First-principles data

| compound | symmetry | case | functional | remark | result |
|---|---|---|---|---|---|
| WSe2 | - | sheet, two layers, parallel, Se over Se | HSE06@PBE | - | E_vac − E_VBM 5.26 eV |
| InGaAsBi | Pmm2 | - | DFT (r2SCAN) | - | density of states within about 0.4 eV of the Fermi energy 0.070 states/eV per atom |
| half-Heusler TiPtGe | F-43m | - | DFT (LDA) | - | static dielectric constant ε0 23.8 |
| yttrium bismuth scandium oxide YBiSc2O6 | #164 | periodic 1/1 multilayer | MACE-MPA-0 (machine-learned potential) | - | ΔEf -3.07 eV per atom |
| Co-Rh-Ni-Cu compound CoRhNi2Cu2 | #25 | periodic 1/1 multilayer | DFT (PBE) | - | volume 11.9 Å3/atom |
| WSSe | - | sheet, bilayer, 0° twist, Se atop S | r2SCAN+rVV10 | doubtful | conduction band minimum below the vacuum level 4.74 eV |
| moly disulfide (MoS2) | - | sheet, untwisted bilayer, S facing a hollow of the other layer | DFT (LDA) | - | binding energy per unit area between the two layers 0.285 J m⁻² |
| Al2In2SbAsP2 | #25 | periodic 1/1 multilayer | DFT (PBEsol) | - | ρ 4.436 g cm⁻³; average nearest-neighbor distance 2.484 Å; a-axis length 4.134 Å; cell length b 8.366 Å; c lattice constant 5.869 Å; mean nearest-neighbour (NN) distance of arsenic for a coordination number of 4 2.530 Å |
| Hf-Pt-Ga compound Hf2PtGa | #47 | - | LAK | - | density of states within about 0.4 eV of the Fermi energy 0.721 states/eV per atom |
| Nb2VTaAs2P2 | #25 | periodic 1/1 multilayer | DFT (PBEsol) | - | ρ 8.321 g cm⁻³; average nearest-neighbor distance 2.494 Å; a-axis length 3.309 Å; cell length b 3.366 Å; c lattice constant 11.28 Å; mean nearest-neighbour (NN) distance of tantalum for a coordination number of 6 2.551 Å |
| Li2AgAuPd2O4 | Pmm2 | 1 + 1 superlattice | DFT (PBE) | - | volume 12.9 Å3/atom |
| lanthanum yttrium bromide LaYBr6 | #174 | - | DFT (PBEsol) | - | volume 29.0 Å3/atom |
| Y2Te2Se | - | sheet | hybrid DFT (HSE06) | - | theoretical Eg^dir 2.154 eV |
| PbSiCSn | #31 | - | MACE-MPA-0 (machine-learned potential) | - | ΔEf 0.20 eV per atom |
| MoNbSe2S2 | #187 | periodic 4/4 multilayer | PBE+D3(BJ) | - | density of states within about 0.4 eV of the Fermi energy 0.393 states/eV per atom |
| Ag-Cu-Ni-Sn compound AgCu3Ni2Sn2 | #25 | - | SevenNet-l3i5 (machine-learned potential) | - | volume 14.7 Å3/atom |